Computed values

Crystal & System & Method & Remark & Stable charge with the Fermi level at the VBM of amorphous InGaZn4O7 [e] & Stable charge with the Fermi level at the CBM of amorphous InGaZn4O7 [e] \\
\hline
substitutional N on an O site near the amorphous Al$_{2}$O$_{3}$/amorphous InGaZn$_{4}$O$_{7}$ interface & distance to interface 1 = 0.3 Å, in a-Al$_{2}$O$_{3}$, nearest neighbors 1 × Al, 1 × Ga, 2 × Zn & HSE06 & one site in one model; shallow levels aren't counted; includes a wider rearrangement of the stack; a more oxidized form may be more stable; a charge that is stable in HSE06 wasn't tried in r2SCAN & 5 & -1 \\